| compound | case | method | remark | log₁₀ of the second-order rate constant (cm³ molecule⁻¹ s⁻¹) in the infinite-pressure limit at 100 °C | log₁₀ of the second-order rate constant (cm³ molecule⁻¹ s⁻¹) in the infinite-pressure limit at 200 °C | log₁₀ of the second-order rate constant (cm³ molecule⁻¹ s⁻¹) in the infinite-pressure limit at 300 °C | log₁₀ of the second-order rate constant (cm³ molecule⁻¹ s⁻¹) in the infinite-pressure limit at 400 °C |
|---|---|---|---|---|---|---|---|
| gas-phase reaction of the precursor Rh(hfac)(CO)2 with the co-reactant SiH2Cl2, giving RhH(SiHCl2)(hfac)(CO)2 by oxidative addition | hfac: hexafluoroacetylacetonate | transition-state theory with Eckart tunneling on PBE0-D3(BJ)//ωB97X-D3(BJ) | the same calculation in ωB97M-V missed its lab check on rates; may be far slower at low pressure | -21.6 | -20.3 | -19.4 | -18.8 |
| the gas-phase ligand exchange In(CH3)3 + TiCl4 → In(CH3)2Cl + Ti(CH3)Cl3 | - | transition-state theory with Eckart tunneling on PBE0-D3(BJ)//ωB97X-D3(BJ) | not checked against measurements; part of the path wasn't followed, so the barrier may be higher; overstated, as the saddle lies below the reactants | -16.1 | -16.0 | -15.8 | -15.7 |
| protolytic elimination of CH3CHCH2 from Mo(CH2CHCH2)4 + HCOOH to form Mo(CH2CHCH2)3(HCOO) in the gas phase | - | transition-state theory with Eckart tunneling on PW6B95-D3(BJ)//ωB97X-D3(BJ) | the same calculation in ωB97M-V missed its lab check on rates; part of the path wasn't followed, so the barrier may be higher | -26.9 | -24.3 | -22.5 | -21.2 |
| vapor-phase conversion of Pt(CH2CHCH2)2 into PtH(CH2CHCH2)2(SiCl3) via SiHCl3 oxidative addition | - | transition-state theory with Eckart tunneling on PBE0-D3(BJ)//ωB97X-D3(BJ) | the same calculation in ωB97M-V missed its lab check on rates; may be far slower at low pressure | -18.9 | -18.1 | -17.6 | -17.2 |
| protolytic elimination of CH4 from Ga(CH3)3 + CH3SH to form Ga(CH3S)(CH3)2 in the gas phase | - | transition-state theory with Eckart tunneling on PW6B95-D3(BJ)//ωB97X-D3(BJ) | the same calculation in ωB97M-V missed its lab check on rates | -19.9 | -18.8 | -17.9 | -17.3 |
| abstraction Si(OCH3)4(g) + OH(g) → Si(OCH2)(OCH3)3(g) + H2O(g) | - | transition-state theory with Eckart tunneling on r²SCAN-D4//ωB97X-D3(BJ) | overstated, as the saddle lies below the reactants | -9.3 | -9.3 | -9.5 | -9.8 |
| the gas-phase ligand exchange InF3 + Si(CH3)3(N(CH3)2) → In(N(CH3)2)F2 + SiF(CH3)3 | - | transition-state theory with Eckart tunneling on ωB97M-V//ωB97X-D3(BJ) | not checked against measurements; overstated, as the saddle lies below the reactants | -9.6 | -9.9 | -10.8 | -11.5 |
| gas-phase oxidative addition Ru(cod)(CO)2 + H2O → RuH(cod)(OH)(CO)2 | cod: 1,5-cyclooctadiene | transition-state theory with Eckart tunneling on r²SCAN-D4//ωB97X-D3(BJ) | the same calculation in ωB97M-V missed its lab check on rates; may be far slower at low pressure | -24.3 | -22.2 | -20.8 | -19.8 |